Calculated properties

Compound	Space group	System	Method	Vacuum work function [eV]
Hf2Zn2Ga(110) surface	#65	4.0 Å film	r2SCAN+SOC	4.16
Mn5ZnGa4(101) surface	#123	7.9 Å film	DFT-LDA	4.32
MgPtSn(10-10) surface	#189	17.2 Å film	r2SCAN meta-GGA	4.50
lanthanum cobalt oxyphosphide	-	film with its surfaces parallel to the (100) planes, about 10 Å thick, with Y for the outermost La	HSE06 hybrid DFT	4.30